| Compound | Space group | Theory | Result |
|---|---|---|---|
| tetragonal TiKO₂ | I4̄2d | r2SCAN+U | ΔEf -2.55 eV/atom |
| rhombohedral Ti₂CaGe₂O₉ | R3̄c | DFT (PBEsol) | bulk modulus B 135 GPa |